First-principles data

| formula | symmetry | case | theory | result |
|---|---|---|---|---|
| delafossite LuAgO2 | R-3m | - | HSE06 | volume per atom 15.9 Å³ per atom |
| orthorhombic ordered In0.5Ga1.5AsBi | No. 25 | - | PBEsol | ΔHf -0.05 eV per atom |
| trigonal BaHfTa2O8 | No. 164 | - | optPBE-vdW | electron effective mass m* 1.02 mₑ |
| ThSi2-type YSi2 | I41/amd | +3.6% biaxial strain in the (001) plane, other dimensions held | PBEsol | density of states within about 0.2 eV of the Fermi energy 0.458 states/eV per atom; ΔE vs. the undeformed cell 27.38 meV/atom; average of the two in-plane principal stresses (tension taken as positive) 6.043 GPa |
| orthorhombic Co2PdSiO4 | No. 42 | -1.5% biaxial strain parallel to (001) | r²SCAN | magnetic moment per atom 0.75 Bohr magnetons per atom |
| TeO3 | R-3c | -2.4% uniaxial strain along [0001], other dimensions held | SG4 | hole effective mass (harmonic mean over directions) 2.340 mₑ; ΔE vs. the undeformed cell 6.023 meV/atom; uniaxial tensile stress (negative in compression) -6.399 GPa |
| chalcopyrite CuBSe2 | - | -1.5% biaxial strain parallel to (001) | r²SCAN | median photon energy of the optical transitions 5.042 eV; ΔE vs. the undeformed cell 3.620 meV/atom; average of the two in-plane principal stresses (tension taken as positive) -2.264 GPa |
| TiTaMo4 | Cmmm | - | EAM (force field) | volume per atom 16.2 Å³ per atom |